Simulation summary

When BiCuO2 in R-3m is calculated with r²SCAN, the Bi-site Vzz is 17.5 ×10²¹ V/m², the quadrupole asymmetry parameter for bismuth is 0.00, the magnitude of the Bi quadrupole coupling constant is 179 MHz, the highest zero-field quadrupole resonance frequency of the Bi nuclei is 29.8 MHz, the Cu-site Vzz is -9.27 ×10²¹ V/m² and the quadrupole asymmetry parameter for copper is 0.00. When Y12InGa6 in Im-3 is calculated with r²SCAN, the Y-site Vzz is 3.38 ×10²¹ V/m², the quadrupole asymmetry parameter for yttrium is 0.12, the In-site Vzz is 0.00 ×10²¹ V/m², the Ga-site Vzz is 2.90 ×10²¹ V/m², the quadrupole asymmetry parameter for gallium is 0.52 and the magnitude of the Ga quadrupole coupling constant is 12.0 MHz. We ran r²SCAN on Na2PbNpS4 in P2/m and found that its Pb-site Vzz is 4.12 ×10²¹ V/m² and its quadrupole asymmetry parameter for lead is 0.06. When PbV2Cl6 in P-31m is calculated with r2SCAN+U+rVV10, the Pb-site Vzz is -4.36 ×10²¹ V/m², the quadrupole asymmetry parameter for lead is 0.00, the V-site Vzz is 0.043 ×10²¹ V/m², the quadrupole asymmetry parameter for vanadium is 0.00, the magnitude of the V quadrupole coupling constant is 0.054 MHz and the highest zero-field quadrupole resonance frequency of the V nuclei is 0.012 MHz. When RbTlSiS3 in C2/m is calculated with r2SCAN+rVV10, the Si-site Vzz is 2.69 ×10²¹ V/m² and the quadrupole asymmetry parameter for silicon is 0.97. When LiBiSe2 in R-3m is calculated with r²SCAN, the Li-site Vzz is 0.013 ×10²¹ V/m², the quadrupole asymmetry parameter for lithium is 0.00, the magnitude of the Li quadrupole coupling constant is 0.012 MHz, the highest zero-field quadrupole resonance frequency of the Li nuclei is 0.006 MHz, the Bi-site Vzz is 3.30 ×10²¹ V/m² and the quadrupole asymmetry parameter for bismuth is 0.00. When Zr2MnSi2 in P4/mbm is calculated with r²SCAN, the Zr-site Vzz is -2.52 ×10²¹ V/m², the quadrupole asymmetry parameter for zirconium is 0.88, the magnitude of the Zr quadrupole coupling constant is 10.7 MHz, the highest zero-field quadrupole resonance frequency of the Zr nuclei is 2.89 MHz, the Mn-site Vzz is -0.69 ×10²¹ V/m² and the quadrupole asymmetry parameter for manganese is 0.00. When Mg2PdAl6 in P-3m1 is calculated with r²SCAN, the Mg-site Vzz is 0.78 ×10²¹ V/m², the quadrupole asymmetry parameter for magnesium is 0.00, the magnitude of the Mg quadrupole coupling constant is 3.77 MHz, the highest zero-field quadrupole resonance frequency of the Mg nuclei is 1.13 MHz, the Pd-site Vzz is -2.88 ×10²¹ V/m² and the quadrupole asymmetry parameter for palladium is 0.00. We ran r2SCAN+U on Mn2SnO4 in Pbam and found that its Mn-site Vzz is -3.33 ×10²¹ V/m², its quadrupole asymmetry parameter for manganese is 0.56, its magnitude of the Mn quadrupole coupling constant is 26.6 MHz, its highest zero-field quadrupole resonance frequency of the Mn nuclei is 7.56 MHz, its Sn-site Vzz is 7.42 ×10²¹ V/m² and its quadrupole asymmetry parameter for tin is 0.69. When BaPd2Ge2 in Cmcm is calculated with r²SCAN, the Ba-site Vzz is -13.2 ×10²¹ V/m², the quadrupole asymmetry parameter for barium is 0.80, the magnitude of the Ba quadrupole coupling constant is 75.1 MHz, the highest zero-field quadrupole resonance frequency of the Ba nuclei is 41.4 MHz, the Pd-site Vzz is 8.31 ×10²¹ V/m² and the quadrupole asymmetry parameter for palladium is 0.59. We ran r²SCAN on andalusite-type Al2GeO5 and found that its Ge-site Vzz is 4.28 ×10²¹ V/m², its quadrupole asymmetry parameter for germanium is 0.82, its magnitude of the Ge quadrupole coupling constant is 20.3 MHz and its highest zero-field quadrupole resonance frequency of the Ge nuclei is 3.18 MHz. When LaRhAsF in P4/nmm is calculated with r²SCAN, the La-site Vzz is -3.38 ×10²¹ V/m², the quadrupole asymmetry parameter for lanthanum is 0.00, the magnitude of the La quadrupole coupling constant is 16.9 MHz, the highest zero-field quadrupole resonance frequency of the La nuclei is 3.61 MHz, the Rh-site Vzz is -1.56 ×10²¹ V/m² and the quadrupole asymmetry parameter for rhodium is 0.00. When CsTlCaF6 in Imma is calculated with r²SCAN, the Cs-site Vzz is -3.99 ×10²¹ V/m², the quadrupole asymmetry parameter for cesium is 0.64, the magnitude of the Cs quadrupole coupling constant is 0.331 MHz, the highest zero-field quadrupole resonance frequency of the Cs nuclei is 0.068 MHz, the Tl-site Vzz is 12.8 ×10²¹ V/m² and the quadrupole asymmetry parameter for thallium is 0.76. When PdPt3Cu6 in P21/m is calculated with r²SCAN, the Pd-site Vzz is 1.29 ×10²¹ V/m², the quadrupole asymmetry parameter for palladium is 0.13, the magnitude of the Pd quadrupole coupling constant is 20.6 MHz and the highest zero-field quadrupole resonance frequency of the Pd nuclei is 6.17 MHz. We ran r2SCAN+U on KZrVF7 in Pnna and found that its K-site Vzz is 2.08 ×10²¹ V/m², its quadrupole asymmetry parameter for potassium is 0.66, its magnitude of the K quadrupole coupling constant is 3.03 MHz, its highest zero-field quadrupole resonance frequency of the K nuclei is 1.62 MHz, its Zr-site Vzz is -4.73 ×10²¹ V/m² and its quadrupole asymmetry parameter for zirconium is 0.90. When PbZr3O8 in I-42m is calculated with r²SCAN, the Pb-site Vzz is 17.9 ×10²¹ V/m² and the quadrupole asymmetry parameter for lead is 0.00. We ran r2SCAN+rVV10 on K3Na3MgCl8 in R-3m and found that its K-site Vzz is -1.94 ×10²¹ V/m², its quadrupole asymmetry parameter for potassium is 0.22, its magnitude of the K quadrupole coupling constant is 2.83 MHz, its highest zero-field quadrupole resonance frequency of the K nuclei is 1.43 MHz, its Na-site Vzz is 0.39 ×10²¹ V/m² and its quadrupole asymmetry parameter for sodium is 0.26. We ran r²SCAN on Li2CaSi in Pmmn and found that its Li-site Vzz is 0.26 ×10²¹ V/m², its quadrupole asymmetry parameter for lithium is 0.22, its magnitude of the Li quadrupole coupling constant is 0.251 MHz, its highest zero-field quadrupole resonance frequency of the Li nuclei is 0.127 MHz, its Ca-site Vzz is -1.37 ×10²¹ V/m² and its quadrupole asymmetry parameter for calcium is 0.35. We ran r²SCAN on Mg2AuZn in P21/m and found that its Zn-site Vzz is 5.49 ×10²¹ V/m², its quadrupole asymmetry parameter for zinc is 0.63, its magnitude of the Zn quadrupole coupling constant is 16.2 MHz and its highest zero-field quadrupole resonance frequency of the Zn nuclei is 4.55 MHz. We ran r²SCAN on Sc6In2N in Fm-3m and found that its Sc-site Vzz is -4.51 ×10²¹ V/m², its quadrupole asymmetry parameter for scandium is 0.00, its magnitude of the Sc quadrupole coupling constant is 24.0 MHz, its highest zero-field quadrupole resonance frequency of the Sc nuclei is 5.14 MHz, its In-site Vzz is 0.00 ×10²¹ V/m² and its N-site Vzz is 0.00 ×10²¹ V/m². We ran r2SCAN+rVV10 on Ba2SnGeSe5 in Cmc21 and found that its Sn-site Vzz is -9.00 ×10²¹ V/m², its quadrupole asymmetry parameter for tin is 0.11, its Ge-site Vzz is -4.81 ×10²¹ V/m², its quadrupole asymmetry parameter for germanium is 0.96, its magnitude of the Ge quadrupole coupling constant is 22.8 MHz and its highest zero-field quadrupole resonance frequency of the Ge nuclei is 3.50 MHz. When BaNiAs2 in Cmcm is calculated with r²SCAN, the Ba-site Vzz is 1.38 ×10²¹ V/m², the quadrupole asymmetry parameter for barium is 0.65, the magnitude of the Ba quadrupole coupling constant is 7.88 MHz, the highest zero-field quadrupole resonance frequency of the Ba nuclei is 4.21 MHz, the Ni-site Vzz is -1.66 ×10²¹ V/m² and the quadrupole asymmetry parameter for nickel is 0.39. When Sc4Pt3Ga in R-3m is calculated with r²SCAN, the Ga-site Vzz is -2.42 ×10²¹ V/m², the quadrupole asymmetry parameter for gallium is 0.00, the magnitude of the Ga quadrupole coupling constant is 10.0 MHz and the highest zero-field quadrupole resonance frequency of the Ga nuclei is 5.00 MHz. We ran r²SCAN on BaZn3Al4 in P4/mmm and found that its Ba-site Vzz is 6.91 ×10²¹ V/m², its quadrupole asymmetry parameter for barium is 0.00, its magnitude of the Ba quadrupole coupling constant is 39.4 MHz, its highest zero-field quadrupole resonance frequency of the Ba nuclei is 19.7 MHz, its Al-site Vzz is -1.02 ×10²¹ V/m² and its quadrupole asymmetry parameter for aluminum is 0.04. We ran r²SCAN on Ca3Zn2Sn7 in P2/m and found that its Zn-site Vzz is -1.49 ×10²¹ V/m², its quadrupole asymmetry parameter for zinc is 0.98, its magnitude of the Zn quadrupole coupling constant is 4.40 MHz and its highest zero-field quadrupole resonance frequency of the Zn nuclei is 1.17 MHz. We ran r²SCAN on Mg3RhAu2In3 in P-62m and found that its Mg-site Vzz is 0.50 ×10²¹ V/m², its quadrupole asymmetry parameter for magnesium is 0.07, its magnitude of the Mg quadrupole coupling constant is 2.41 MHz, its highest zero-field quadrupole resonance frequency of the Mg nuclei is 0.723 MHz, its Rh-site Vzz is 5.51 ×10²¹ V/m² and its quadrupole asymmetry parameter for rhodium is 0.00. When Zr2Ni2AlSb in I-42d is calculated with r²SCAN, the Zr-site Vzz is -3.12 ×10²¹ V/m², the quadrupole asymmetry parameter for zirconium is 0.90, the magnitude of the Zr quadrupole coupling constant is 13.3 MHz, the highest zero-field quadrupole resonance frequency of the Zr nuclei is 3.57 MHz, the Ni-site Vzz is -3.71 ×10²¹ V/m² and the quadrupole asymmetry parameter for nickel is 0.94. We ran r²SCAN on BiMoO4F in C2/m and found that its Bi-site Vzz is -13.4 ×10²¹ V/m², its quadrupole asymmetry parameter for bismuth is 0.02, its magnitude of the Bi quadrupole coupling constant is 137 MHz, its highest zero-field quadrupole resonance frequency of the Bi nuclei is 22.9 MHz, its Mo-site Vzz is -3.40 ×10²¹ V/m² and its quadrupole asymmetry parameter for molybdenum is 0.97. When ZrMn6Ge5Sb in P-6m2 is calculated with r²SCAN, the Zr-site Vzz is -1.75 ×10²¹ V/m², the quadrupole asymmetry parameter for zirconium is 0.00, the magnitude of the Zr quadrupole coupling constant is 7.46 MHz, the highest zero-field quadrupole resonance frequency of the Zr nuclei is 2.24 MHz, the Mn-site Vzz is -4.23 ×10²¹ V/m² and the quadrupole asymmetry parameter for manganese is 0.21. When GdPt2In in P63/mmc is calculated with r²SCAN, the Gd-site Vzz is -8.31 ×10²¹ V/m², the quadrupole asymmetry parameter for gadolinium is 0.00, the magnitude of the Gd quadrupole coupling constant is 255 MHz, the highest zero-field quadrupole resonance frequency of the Gd nuclei is 128 MHz, the In-site Vzz is 15.9 ×10²¹ V/m² and the quadrupole asymmetry parameter for indium is 0.00. When Mn5CrO8 in C2/m is calculated with r2SCAN+U, the Cr-site Vzz is 3.35 ×10²¹ V/m², the quadrupole asymmetry parameter for chromium is 0.55, the magnitude of the Cr quadrupole coupling constant is 12.1 MHz and the highest zero-field quadrupole resonance frequency of the Cr nuclei is 6.37 MHz. We ran r²SCAN on Sc3SiC3 in Cmcm and found that its Si-site Vzz is -4.07 ×10²¹ V/m² and its quadrupole asymmetry parameter for silicon is 0.90.